First-principles data

Q: What does r2SCAN+rVV10 give for a surface N atom (bonded to 3 H and Si; donating 2 H bonds to Cl, donating an H bond to N; 0.9 Å below the adsorbate-free surface's top heavy atom) beside intact adsorbed TaCl5 on amorphous Si3N4 (NH2: 4.3 nm⁻², NH: 4.3 nm⁻²) (surface coverage 0.86 nm⁻²) (remark: one small patch, and a learned potential made the glass; the surface is metastable, as it has a lower form; a bond of the surface opens)?
A: The shortest bond length N-H is 1.02 Å, the longest bond length N-H is 1.08 Å, the bond length N-Si is 1.81 Å, the hydrogen-bond length from H to its acceptor (donated to N) is 1.65 Å and the shortest hydrogen-bond length from H to its acceptor (donated to Cl) is 2.17 Å.

Q: What does r2SCAN+rVV10 give for a surface N atom (bonded to 2 H and Al, and to Al of the adsorbate; donating 2 H bonds to N; 0.1 Å above the adsorbate-free surface's top heavy atom) beside intact adsorbed AlMe2(OiPr) on AlN(0001) surface with 3/4 of the topmost Al atoms terminated by NH2 and the remaining 1/4 by NH3 (surface coverage 1.00 nm⁻²) (remark: the slab has an unscreened polarization field)?
A: The shortest bond length N-H is 1.03 Å, the longest bond length N-H is 1.05 Å, the bond length N-Al is 1.95 Å, the bond length N-Al (to the adsorbate) is 2.00 Å and the shortest hydrogen-bond length from H to its acceptor (donated to N) is 1.86 Å.